crystal, case, method, remark, log10(r/s⁻¹) per free site from the gas at 1 Torr and 100 °C, log10(r/s⁻¹) per free site from the gas at 1 Torr and 200 °C, log10(r/s⁻¹) per free site from the gas at 1 Torr and 300 °C, log10(r/s⁻¹) per free site from the gas at 1 Torr and 400 °C, base-10 logarithm of the forward reaction rate constant (s⁻¹) from the adsorbed complex at 100 °C, base-10 logarithm of the forward reaction rate constant (s⁻¹) from the adsorbed complex at 200 °C
"hydroxylated α-cristobalite SiO₂(101) (single silanols, 4.9 OH/nm²)", "reaction O-Sn(NMe2)2(OH)* + H2O → O-Sn(NMe2)(OH)2* + HNMe2 (co-reactant's ligand exchange; following O-H* + Sn(NMe2)4 → O-Sn(NMe2)3* + HNMe2 and then O-Sn(NMe2)3* + H2O → O-Sn(NMe2)2(OH)* + HNMe2; the grafted Sn is bonded to one O of the surface), 1.63 nm² cell", transition-state theory on HSE06-D3(BJ)//r2SCAN+rVV10, r2SCAN+rVV10 missed its lab check on barriers; the products lie above the transition state, 4.9, 3.9, 3.2, 2.8, 7.0, 8.1